Simulation summary

Sc$_{6}$Se$_{5}$S(010) surface (space group C2/m), thickness t = 17.1 Å / PBEsol / surface energy 0.87 J m-2
vanadium hafnium niobium carbide VHfNbC$_{3}$ (space group P3m1), (11$\bar{2}$0) surface, thickness t = 7.8 Å / PBEsol / WF 3.78 eV
GaAl3AsSb3 (space group P3m1), (11-20) surface, 6.4 Å film / PBEsol / surface energy 0.56 J m-2
Mg-Ga-Sn compound Mg$_{4}$GaSn$_{5}$ (space group P4/mmm), (110) surface, thickness t = 4.7 Å / r²SCAN+D3(BJ)-ATM / surface energy 0.59 J m-2